Calculated properties

| formula | symmetry | case | theory | enthalpy of formation [eV per atom] |
|---|---|---|---|---|
| tetragonal NbHf₂Te₂ | I4/mmm | atomically thin sheet, 1 layer thick | rev-vdW-DF2 | -0.51 |
| MgYCu2 | Fm-3m | - | r2SCAN | -0.18 |